Calculated properties

| Formula | Method | Remark | Unrelaxed work of separation [J/m²] | Spacing [Å] | Work function of the contact [eV] | Change of vacuum level on adding the sheet [eV] |
|---|---|---|---|---|---|---|
| 1L ZrS2 in contact with Sn(101) | r²SCAN+rVV10 | - | 0.476 | 2.769 | 4.288 | 1.001 |
| monolayer antimonene on NiAl(110) | r²SCAN+rVV10 | - | 1.139 | 2.423 | 4.893 | -0.665 |
| 1L WSSe (Se side down) in contact with NiTe2 | r²SCAN+rVV10 | - | 0.294 | 3.576 | 4.653 | 0.586 |
| 1L SnO in contact with Ti(10-11) | r²SCAN+rVV10 | - | 1.780 | 2.386 | 4.143 | -0.234 |
| 1L PtS2 in contact with HfN(100) | r²SCAN+rVV10 | the sheet didn't stay whole | 2.662 | 2.543 | 2.253 | 2.926 |
| 1L PbI2 in contact with Mo(100) | r²SCAN+rVV10 | the sheet didn't stay whole | 2.612 | 2.174 | 3.907 | 0.898 |
| 1L antimonene in contact with PtTe2 | r²SCAN+rVV10 | - | 0.334 | 3.041 | 4.429 | -0.094 |
| 1L BiOBr in contact with Re(0001) | r²SCAN+rVV10 | - | 0.607 | 2.689 | 5.018 | -0.743 |